## copper in Fm-3m, no. 225, atomic iodine adsorbed on the (111) surface, iodine coverage of one atom per 7.6 Å of step, on unreconstructed vicinal (332) with terraces of width 11.7 Å and close-packed B steps exposing triangular microfacets
DFT-PBEsol results
remark: the same calculation in r2SCAN+rVV10 missed its lab check
energetic preference for the best step site over the best terrace site (positive for accumulation at steps): 0.22 eV
step energy change Δβ per unit length (I moved from terrace to step): -29 meV/Å
dilute-limit Boltzmann estimate of log10(best step site occupancy/best terrace site occupancy) at 25 °C: 3.6
dilute-limit Boltzmann estimate of log10(best step site occupancy/best terrace site occupancy) at 200 °C: 2.3
dilute-limit Boltzmann estimate of log10(best step site occupancy/best terrace site occupancy) at 400 °C: 1.6